Simulation summary

[PET-OMat-S (machine-learned potential)] (11-20) NiAs-type titanium arsenide surface, slab thickness = 3.6 Å: surface energy = 0.85 J/m²
[GGA-PBEsol] ScAlN2 (space group C2/m), (010) surface, 7.6 Å film: surface energy = 2.94 J/m²
[LDA] (11-20) Al3 Ir1 surface (space group R-3m, rhombohedral), slab thickness = 8.6 Å (remark: doubtful: it includes the strain energy of another functional's geometry): surface energy = 1.72 J/m²
[GGA-PBE] MgZnO2 (space group R-3m), (10-10) surface, 5.3 Å film: surface energy = 1.48 J/m²
[r²SCAN] PtNiSi2 (space group Pmn21), (100) surface, 14.0 Å film (remark: doubtful: it includes the strain energy of another functional's geometry): surface energy = 1.74 J/m²
[GGA-PBEsol] anatase-type ZrO2 (space group I41/amd), (001) surface, 8.1 Å film (remark: doubtful: it includes the strain energy of another functional's geometry): surface energy = 1.25 J/m²; vs measured: ZrO2 (monoclinic, P21/c): mean surface energy 3.4 J/m² (surface enthalpy, anhydrous surface, averaged over facets, calorimetry on nanoparticles)
[LDA] (001) C54-titanium disilicide surface, slab thickness = 4.3 Å: surface energy = 2.18 J/m²
[LDA] (100) Hf1 O4 W1 surface (space group Pmn21, orthorhombic), slab thickness = 6.1 Å (remark: doubtful: it includes the strain energy of another functional's geometry): surface energy = 1.39 J/m²
[GGA-PBE] (100) matlockite-type yttrium oxychloride surface, slab thickness = 5.9 Å: surface energy = 0.76 J/m²
[GGA-PBE] (100) Al2 Cu1 Ti1 surface (space group Pmn21, orthorhombic), slab thickness = 6.2 Å (remark: doubtful: it includes the strain energy of another functional's geometry): surface energy = 1.49 J/m²
[GGA-PBE] Ga2AlAs3 (space group Imm2), (100) surface, 10.2 Å film: surface energy = 0.62 J/m²
[LDA (VWN)] (001) Au1 Zr2 surface (space group I4/mmm, tetragonal), slab thickness = 11.4 Å (remark: doubtful: it includes the strain energy of another functional's geometry): surface energy = 2.49 J/m²